crystal, space group, system, functional, result, measured
AuHgSeF, No. 51, -, DFT (r2SCAN), volume 21 Å³ per atom, -
wurtzite ZnTe, P63mc, -, DFT (r2SCAN), electronic permittivity 7.64, "ZnTe (sphalerite, F-43m): electronic permittivity = 7.28"
tetrafluorobenzene, No. 14, -, r2SCAN+D4, shear modulus 5 GPa; Young's modulus 13 GPa, -
Mg2PN3, Cmc21, (100) surface, r2SCAN+rVV10, ionization energy 3.8 eV, -
ScTi3N4, Pm-3m, -, DFT (PBEsol), resistivity at 300 K of a square wire 8 nm wide 21.4 μΩ cm, -
GaNiSm, No. 189, -, DFT (r2SCAN), volume 18 Å³ per atom, -
CrYGeO5, No. 55, -, "HSE06, on the structure from r2SCAN+U, of the electrons alone, at long wavelengths", birefringence 0.083; refractive index 2.010, -
SnCaBa, No. 62, "temperature: 300, mass of: Ca, mass: 87.6", "Boltzmann equation in r2SCAN+rVV10, with Ca's mass set to 87.6", "mean lattice thermal conductivity at 300 K by the Boltzmann equation in r2SCAN, with one element's mass changed 1.58 W/(m K); lattice thermal conductivity in its best direction at 300 K by the Boltzmann equation in r2SCAN, with one element's mass changed 1.84 W/(m K); lattice thermal conductivity in its worst direction at 300 K by the Boltzmann equation in r2SCAN, with one element's mass changed 1.40 W/(m K); ratio of the best direction's lattice thermal conductivity to the worst's at 300 K by the Boltzmann equation in r2SCAN, with one element's mass changed 1.31; mean lattice thermal conductivity with one isotope of each element at 300 K by the Boltzmann equation in r2SCAN, with one element's mass changed 1.60 W/(m K); mean width of the phonons, as a share of their frequency, at 300 K by the Boltzmann equation in r2SCAN, with one element's mass changed 1.40 %", -